A sheet of MoSeTe in P63mc (1 layer) was studied in hybrid DFT (HSE06) (remark: doubtful), where its CBM depth below vacuum equals 3.26 eV.
PbS6Si2Sn in R3 was studied in WC, where its reciprocal of the direction-averaged inverse hole effective mass equals 0.517 mₑ.
Within MS2, Ga_{Ge} (site 2 of 7) in ordered Ge0.875Si0.125 in P3m1 (14.3% Ga) (remark: doubtful) is found to have a net spin magnetization integrated over the cell of 0.188 μB and a maximum local spin moment of 0.030 μB.
CdHgNaSc in P4mm was studied in PET-OMat-S (machine-learned potential), where its E_f equals -0.22 eV per atom.
A (110)-oriented surface of AlCo2Ta in P4/mmm (5.9 Å film) was studied in DFT (r2SCAN), where its work function φ equals 4.53 eV.
ordered In0.5Ga0.5S0.5Te0.25Se0.25 in P31m was studied in PET-OMat-S+D3(BJ) (machine-learned potential), where its E_f equals -0.46 eV per atom.
Fe_{Mo} (site 2 of 3) in ordered W0.25Mo0.75Se2 in Pmm2 (1 in 6) was studied in PBE+D3(BJ), where its calculated E_LUMO − E_HOMO equals 0.000 eV.
ordered Sn0.1Si0.4Ge0.5 in Cm was studied in PW91, where its calculated largest spacing between adjacent energy levels near the Fermi level equals 0.317 eV and its calculated E_LUMO − E_HOMO equals 0.317 eV.